DFT results

Compound & Case & Functional & Remark & Result \\
\hline
F at the coincidence interface of Ir(111) with Si-terminated 3C-SiC(111) & one solute atom per 0.77 nm², matched at 4:3 surface cells, rotated by 30°, SiC strained by 1.9% and 1.9% & r2SCAN meta-GGA & this method missed its lab check; an idealized interface, with no sites tried inside the SiC; the conductor would break within itself first; includes a transfer of charge that parted faces wouldn't have & Rice-Wang change in work of separation per solute atom, solute on the SiC fracture surface (negative if embrittling) -4.85 eV; solute-induced change in the work of separation per unit area, with the solute left on the SiC fracture surface -1.01 J/m² \\
hcp Ru (10$\bar{1}$3)[1$\bar{2}$10] symmetric tilt grain boundary containing Ta & area per solute atom of 0.67 nm² & RPBE & only its sign in r2SCAN was checked against measurements & Rice-Wang ΔW$_{sep}$ per solute, no solute migration to a better surface site after cleavage (< 0 embrittling) 0.43 eV \\
Ni at the fcc Ag Σ5 (210)[001] symmetric tilt GB & area per solute atom of 0.75 nm² & RPBE & only its sign in r2SCAN was checked against measurements & ΔW$_{sep}$ per solute atom (Rice-Wang), solute at the most stable site of either fracture surface, negative for embrittlement 0.18 eV \\
Th at the fcc Ir Σ5 (310)[001] symmetric tilt GB & area per solute atom of 0.94 nm² & r2SCAN meta-GGA & only its sign was checked against measurements & ΔW$_{sep}$ per solute atom (Rice-Wang), solute at the most stable site of either fracture surface, negative for embrittlement -1.45 eV; change in work of separation per area, solute in the most favourable surface site on either side of the fracture -0.25 J/m² \\
C at the Σ11 (332)[1-10] symmetric tilt grain boundary in bcc Mo & one solute atom per 0.93 nm² & DFT (PBEsol) & only its sign in r2SCAN was checked against measurements & ΔW$_{sep}$ per solute atom (Rice-Wang), solute at the most stable site of either fracture surface, negative for embrittlement 0.79 eV \\
Si segregant at the Ti-terminated Ir(111)/TiN(111) coincidence interface & area per solute 1.02 nm², supercell with 16:13 surface cells, rotation angle 13.9°, in-plane strains in TiN of 0.8% and 0.8% & r2SCAN meta-GGA & this method missed its lab check; an idealized interface, with no sites tried inside the TiN; the conductor would break within itself first & Rice-Wang change in work of separation per solute atom, solute on the Ir fracture surface (negative if embrittling) -0.88 eV; segregation-induced change in ideal work of fracture per unit area, solute ending up on the Ir fracture surface -0.14 J/m² \\
aluminum at the Σ27 (115)[1$\bar{1}$0] symmetric tilt boundary in face-centered cubic copper & area per solute atom of 1.00 nm² & r2SCAN meta-GGA & only its sign was checked against measurements & ΔW$_{sep}$ per solute atom (Rice-Wang), solute at the most stable site of either fracture surface, negative for embrittlement -0.06 eV; change in work of separation per area, solute in the most favourable surface site on either side of the fracture -0.01 J/m² \\
Si at the coincidence interface of Ru(0001) with Ti-terminated TiN(111) & one solute atom per 1.01 nm², matched at 16:13 surface cells, rotated by 13.9°, TiN strained by 0.3% and 0.3% & r2SCAN meta-GGA & this method missed its lab check; an idealized interface, with no sites tried inside the TiN; the conductor would break within itself first & Rice-Wang change in work of separation per solute atom, solute on the TiN fracture surface (negative if embrittling) 0.68 eV; solute-induced change in the work of separation per unit area, with the solute left on the TiN fracture surface 0.11 J/m² \\
Si at the fcc Rh Σ5 (310)[001] symmetric tilt GB & area per solute atom of 0.91 nm² & r2SCAN meta-GGA & only its sign was checked against measurements & ΔW$_{sep}$ per solute atom (Rice-Wang), solute at the most stable site of either fracture surface, negative for embrittlement -0.45 eV; change in work of separation per area, solute in the most favourable surface site on either side of the fracture -0.08 J/m² \\
B at the Ir/SiO$_{2}$ coincidence phase boundary, (111) plane of Ir against the O-terminated (0001) plane of α-quartz SiO$_{2}$ & area per solute 0.83 nm², supercell with 13:4 surface cells, rotation angle 13.9°, in-plane strains in SiO$_{2}$ of -0.4% and -0.4% & RPBE & the same calculation in r2SCAN missed its lab check; an idealized interface, with no sites tried inside the SiO2; the partner has distorted; a lower, rearranged form isn't counted; the fracture surfaces are metastable; the bare oxygen-rich face may have a lower form & Rice-Wang change in work of separation per solute atom, solute on the Ir fracture surface (negative if embrittling) 1.83 eV \\
Ru-site Si at the [1$\bar{1}$0] symmetric tilt Σ3 (112) grain boundary in CsCl-type RuAl & area per solute atom of 0.87 nm² & DFT (PBEsol) & not checked against measurements & ΔW$_{sep}$ per solute atom (Rice-Wang), solute at the most stable site of either fracture surface, negative for embrittlement -2.29 eV \\
Al-site W at the [1$\bar{1}$0] symmetric tilt Σ3 (111) grain boundary in CsCl-type RhAl & area per solute atom of 0.61 nm² & RPBE & not checked against measurements; the fracture surfaces are metastable & Rice-Wang ΔW$_{sep}$ per solute, no solute migration to a better surface site after cleavage (< 0 embrittling) -0.85 eV \\
H at the Rh/SiO$_{2}$ coincidence phase boundary, (111) plane of Rh against the O-terminated (0001) plane of α-quartz SiO$_{2}$ & area per solute 0.81 nm², supercell with 13:4 surface cells, rotation angle 13.9°, in-plane strains in SiO$_{2}$ of -1.5% and -1.5% & RPBE & the same calculation in r2SCAN missed its lab check; an idealized interface, with no sites tried inside the SiO2; the fracture surfaces are metastable; the bare oxygen-rich face may have a lower form & Rice-Wang change in work of separation per solute atom, solute on the Rh fracture surface (negative if embrittling) 0.40 eV \\
S-segregated Rh(111)/TiN(001) coincidence interface & area per solute 1.00 nm², supercell with 16:11 surface cells, rotation angle 4.3°, in-plane strains in TiN of 2.4% and -0.8% & RPBE & the same calculation in r2SCAN missed its lab check; an idealized interface, with no sites tried inside the TiN & Rice-Wang change in work of separation per solute atom, solute on the TiN fracture surface (negative if embrittling) -0.66 eV \\
interstitial N at the Σ5 (310)[001] symmetric tilt grain boundary in CsCl-type NiAl & one solute atom per 0.78 nm² & r2SCAN meta-GGA & not checked against measurements; the host has moments that may be an artifact & Rice-Wang ΔW$_{sep}$ per solute, no solute migration to a better surface site after cleavage (< 0 embrittling) -0.35 eV; change in the Griffith work of interfacial separation due to the solute (solute left at the site where cleavage finds it) -0.07 J/m²; ΔE$_{seg}$,FS of an interstitial solute from bulk NiAl, no solute repositioning after cleavage (negative if bound) -1.72 eV \\
interstitial B at the coincidence interface of C54 TiSi2(001) with Ta-terminated WC-type TaN(0001) & one solute in every 1.38 nm², 7:19 surface cells coincident, 4.2° twist, TaN lattice strained by -1.2% and -1.8%, axes ordered from a (shortest) to c (longest) & DFT (PBEsol) & the same calculation in r2SCAN missed its lab check; an idealized interface, with no sites tried inside the TaN; the conductor would break within itself first & Rice-Wang change in work of separation per solute atom, solute on the TaN fracture surface (negative if embrittling) 0.91 eV \\
interstitial F at the coincidence interface of Al-terminated θ-CuAl2(001) with two sheets of graphene & solute density one per 1.08 nm², 3:20 coincidence cell, 15° rotation, graphene strained by 3.5% and -0.4% & r2SCAN+rVV10 & the same calculation in r2SCAN missed its lab check; an idealized interface, with no sites tried inside the graphene & segregation-induced change in the ideal work of separation per solute atom left on the graphene side (Rice-Wang, negative = embrittling) 3.63 eV; change in the work of separation per area (solute on the graphene fracture surface) 0.54 J/m² \\
Cr at the Cu/α-Al$_{2}$O$_{3}$ coincidence phase boundary, (111) plane of Cu against the O-terminated (0001) plane of α-Al$_{2}$O$_{3}$ & area per solute 0.72 nm², supercell with 13:4 surface cells, rotation angle 13.9°, in-plane strains in Al$_{2}$O$_{3}$ of -4.2% and -4.2% & RPBE & the same calculation in r2SCAN missed its lab check; an idealized interface, with no sites tried inside the Al2O3; a lower, rearranged form isn't counted; the host has moments that may be an artifact; the conductor would break within itself first; the fracture surfaces are metastable; the bare oxygen-rich face may have a lower form & Rice-Wang change in work of separation per solute atom, solute on the Cu fracture surface (negative if embrittling) 3.21 eV \\
Cl substituting for Si at the coincidence interface of C54 TiSi2(001) with two sheets of graphene & one solute atom per 0.59 nm², matched at 1:4 surface cells, rotated by 0.1°, graphene strained by -2.8% and -3.4%, with a the shortest axis and c the longest & r2SCAN+rVV10 & the same calculation in r2SCAN missed its lab check; an idealized interface, with no sites tried inside the graphene & Rice-Wang change in work of separation per solute atom, solute on the TiSi$_{2}$ fracture surface (negative if embrittling) -0.95 eV; solute-induced change in the work of separation per unit area, with the solute left on the TiSi$_{2}$ fracture surface -0.26 J/m² \\
S replacing Si at the (103)[010] STGB in C11b MoSi$_{2}$ & area per solute atom of 0.99 nm² & DFT (PBEsol) & not checked against measurements & Rice-Wang ΔW$_{sep}$ per solute, no solute migration to a better surface site after cleavage (< 0 embrittling) -1.61 eV \\
interstitial N at the coincidence interface of C54 TiSi2(001) with bcc Ta(110) & 1 solute atom per 1.18 nm², 6:15 surface cell match, 10.7° rotation, Ta strained by 1.6% and 0.2%, a < b < c setting & RPBE & the same calculation in r2SCAN missed its lab check; an idealized interface, with no sites tried inside the Ta; the conductor would break within itself first & Rice-Wang change in work of separation per solute atom, solute on the TiSi$_{2}$ fracture surface (negative if embrittling) 0.62 eV \\
interstitial C at the metastable form of the coincidence interface of C54 TiSi2(001) with N-terminated TiN(111) & one solute atom per 1.38 nm², matched at 7:19 surface cells, rotated by 4.2°, TiN strained by -3.1% and -3.6%, with a the shortest axis and c the longest & RPBE & the same calculation in r2SCAN missed its lab check; an idealized interface, with no sites tried inside the TiN; the clean interface may be only metastable; the fracture surfaces are metastable; the host has moments that may be an artifact; the conductor would break within itself first & Rice-Wang change in work of separation per solute atom, solute on the TiSi$_{2}$ fracture surface (negative if embrittling) -0.17 eV \\
S substituting for Ni at the metastable form of the coincidence interface of NiAl(110) with N-terminated wurtzite AlN(000-1) & one solute atom per 0.93 nm², matched at 8:11 surface cells, rotated by 12.4°, AlN strained by 3.7% and -2.7% & RPBE & the same calculation in r2SCAN missed its lab check; an idealized interface, with no sites tried inside the AlN; the clean interface may be only metastable; a lower, rearranged form isn't counted; the conductor would break within itself first; the fracture surfaces are metastable & Rice-Wang change in work of separation per solute atom, solute on the NiAl fracture surface (negative if embrittling) -1.62 eV \\
S occupying Si sites at the coincidence-lattice interface of tetragonal WSi$_{2}$(110) against Ta-terminated TaN(0001) (WC structure) & area per solute 0.71 nm², supercell with 4:9 surface cells, rotation angle 0.2°, in-plane strains in TaN of 3.1% and 2.3% & DFT (PBEsol) & the same calculation in r2SCAN missed its lab check; an idealized interface, with no sites tried inside the TaN; the conductor would break within itself first & Rice-Wang change in work of separation per solute atom, solute on the WSi$_{2}$ fracture surface (negative if embrittling) -1.27 eV \\